vdW-DF-C09 gives S substituting for Br ($\mathrm{S_{Br}}$) in trigonal Br6 Mn1 Nb1 in P$\bar{3}$1m, #162 (16.7% S doping) a density of states within about 0.4 eV of the Fermi level of 0.347 states/eV per atom, a spin polarisation near the Fermi level of 38.01 %, a net spin moment of the cell of 4.001 μB and a largest spin moment on one atom of 3.645 μB.
LDA gives As substituting for Si ($\mathrm{As_{Si}}$) in tetragonal tungsten silicide (25% As doping) a density of states within about 0.4 eV of the Fermi level of 0.272 states/eV per atom.
PBEsol predicts that HfTa3C4 in Pm-3m (remark: doubtful) has a density of states within about 0.4 eV of the Fermi level of 0.316 states/eV per atom.
revTPSS predicts that tetragonal Al12 Mo1 Ti2 W1 in I4/mmm, #139 has a density of states within about 0.4 eV of the Fermi level of 0.334 states/eV per atom.
PBE gives a neutral vacancy on the Ag sublattice ($\mathrm{V_{Ag}}$) in hexagonal Ag1 C2 K1 Mo2 in P$\bar{6}$m2, #187 (calculated in a cell of 24 atoms) a density of states within about 0.4 eV of the Fermi level of 0.624 states/eV per atom.
PBE gives neutral interstitial In ($\mathrm{In_{i}}$) in rhombohedral Al1 In1 Te2 in R$\bar{3}$m, #166 (calculated in a cell of 28 atoms) a density of states within about 0.4 eV of the Fermi level of 0.297 states/eV per atom.
PBEsol predicts that Zr3TaAl2C2 in P3m1 has a density of states within about 0.4 eV of the Fermi level of 0.376 states/eV per atom.
AM05 predicts that Ta substituting for W in WAl12 in Im-3 (1 in 4) has a density of states within about 0.4 eV of the Fermi level of 0.370 states/eV per atom.
PBE gives ζ′-Au$_{5}$Sn (remark: doubtful) a density of states within about 0.4 eV of the Fermi level of 0.257 states/eV per atom.
PBEsol gives A15 Mo$_{3}$Os a density of states within about 0.4 eV of the Fermi level of 0.959 states/eV per atom.
PW91 gives Fe substituting for Al ($\mathrm{Fe_{Al}}$) in cubic Al4 Co3 Rh1 in Im$\bar{3}$m, #229 (on 1 of 16 sublattice sites) a density of states within about 0.4 eV of the Fermi level of 0.455 states/eV per atom, a spin polarisation near the Fermi level of 10.17 %, a net spin moment of the cell of 5.886 μB and a largest spin moment on one atom of 3.011 μB.
r2SCAN gives a neutral Na antisite on the Al site ($\mathrm{Na_{Al}}$) in tetragonal Al1 Na1 Si1 in P4/nmm, #129 (calculated in a cell of 24 atoms) a density of states within about 0.4 eV of the Fermi level of 0.203 states/eV per atom.
LDA predicts that Bi substituting for Se in TaNbSe2Te2 in P-6m2 (1 in 8) (remark: doubtful) has a density of states within about 0.4 eV of the Fermi level of 0.833 states/eV per atom.
r2SCAN predicts that a neutral Sn-on-In antisite (next to 10 In and 2 Sn) in In5Sn in R32 (under +2% of biaxial strain in the (0001) plane, 24-atom cell) has a density of states within about 0.4 eV of the Fermi level of 0.454 states/eV per atom.
PBE gives orthorhombic Ge2 Nb1 Si6 Ti2 Zr1 in C222, #21 a density of states within about 0.4 eV of the Fermi level of 0.293 states/eV per atom.
PBEsol gives Zr substituting for Hf ($\mathrm{Zr_{Hf}}$) in trigonal Hf1 N3 Ti2 in P$\bar{3}$m1, #164 (16.7% Zr doping) (remark: doubtful: the k-mesh, or the interpolation on it, may be too coarse) a density of states within about 0.4 eV of the Fermi level of 0.377 states/eV per atom.
LDA predicts that monoclinic Ge1 Ni1 Pd3 Pt2 Si2 in Pm, #6 has a density of states within about 0.4 eV of the Fermi level of 0.255 states/eV per atom.
PBEsol predicts that a neutral vacancy on the Bi sublattice ($\mathrm{V_{Bi}}$) in hexagonal Bi1 Pd1 in P6$_{3}$/mmc, #194 (calculated in a cell of 32 atoms) has a density of states within about 0.4 eV of the Fermi level of 0.517 states/eV per atom.
PBE gives orthorhombic Ge2 Si2 Ti1 V1 in F222, #22 a density of states within about 0.4 eV of the Fermi level of 0.411 states/eV per atom.
PBEsol gives tetragonal Co1 Nb1 Pt1 Si2 in I$\bar{4}$m2, #119 (remark: doubtful) a density of states within about 0.4 eV of the Fermi level of 0.636 states/eV per atom.
LDA predicts that Sb substituting for Te ($\mathrm{Sb_{Te}}$) (site 2 of 6) in trigonal Hf1 Se1 Te3 Zr1 in P3m1, #156 (on 1 of 18 sublattice sites) has a density of states within about 0.4 eV of the Fermi level of 0.346 states/eV per atom.
TPSS predicts that Ta4CN2 in I4/mmm has a density of states within about 0.4 eV of the Fermi level of 0.420 states/eV per atom.
PBEsol gives P substituting for C ($\mathrm{P_{C}}$) in rhombohedral C1 Ge1 Si2 in R3m, #160 (on 1 of 7 sublattice sites) a density of states within about 0.4 eV of the Fermi level of 0.205 states/eV per atom.
Experiment gives Na2IrO3 (C2/m) an ordered moment of 0.22 μB (for Ir, zigzag order, neutron diffraction). PBEsol predicts that monoclinic Na$_{2}$IrO$_{3}$ (sodium iridate) in C2/m, #12 has a density of states within about 0.4 eV of the Fermi level of 0.480 states/eV per atom, a spin polarisation near the Fermi level of -38.33 % and a largest spin moment on one atom of 0.438 μB.
rev-vdW-DF2 predicts that a neutral vacancy on the Al sublattice ($\mathrm{V_{Al}}$) (site 3 of 3) in orthorhombic Al5 Cu1 in Cmmm, #65 (calculated in a cell of 36 atoms) has a density of states within about 0.4 eV of the Fermi level of 0.398 states/eV per atom.
PBE gives Se substituting for Sb ($\mathrm{Se_{Sb}}$) (next to 4 In) in monoclinic Al1 In4 N2 Sb3 in Cm, #8 (on 1 of 9 sublattice sites) a density of states within about 0.4 eV of the Fermi level of 0.222 states/eV per atom.
r2SCAN gives Sn substituting for Sb ($\mathrm{Sn_{Sb}}$) (site 2 of 3) in trigonal In6 P1 Sb5 in P$\bar{3}$m1, #164 (6.67% Sn doping) (remark: doubtful: the k-mesh, or the interpolation on it, may be too coarse) a density of states within about 0.4 eV of the Fermi level of 0.509 states/eV per atom.
PBEsol gives Pt substituting for Ni ($\mathrm{Pt_{Ni}}$) (site 4 of 7) in orthorhombic Co2 Fe3 Ni7 in Pmm2, #25 (7.14% Pt doping) a density of states within about 0.4 eV of the Fermi level of 0.844 states/eV per atom, a spin polarisation near the Fermi level of -47.83 %, a net spin moment of the cell of 30.87 μB and a largest spin moment on one atom of 2.825 μB.
PBE gives O substituting for N ($\mathrm{O_{N}}$) (site 4 of 4) in orthorhombic Hf1 N6 Zr5 in Pmmm, #47 (on 1 of 12 sublattice sites) a density of states within about 0.4 eV of the Fermi level of 0.323 states/eV per atom.
PBEsol gives tetragonal Au1 Pt1 in P4/mmm, #123 (remark: doubtful) a density of states within about 0.4 eV of the Fermi level of 0.807 states/eV per atom.
PBE gives Mo substituting for Ta ($\mathrm{Mo_{Ta}}$) in orthorhombic Nb1 P2 Ta1 in Pmm2, #25 (on 1 of 8 sublattice sites) a density of states within about 0.4 eV of the Fermi level of 0.224 states/eV per atom.
WC predicts that a neutral Sn vacancy in SnGe3 in R3m (28-atom cell) has a density of states within about 0.4 eV of the Fermi level of 0.244 states/eV per atom.